crystal  space group  theory  shear modulus (VRH average) [GPa]  aggregate Young's modulus Y (VRH) [GPa]  ν_VRH  longitudinal sound speed in the polycrystalline material [km/s]  transverse elastic wave velocity in the polycrystal [km/s]  θD from the mean sound velocity [K]
Fe4Co6Pd5Pt  P-1  EAM (force field)  49.51  135.9  0.373  4.777  2.152  310.0